Simulation summary

LaTaSi3 in P63/mmc; DFT (r2SCAN); heat of formation: -0.6 eV/atom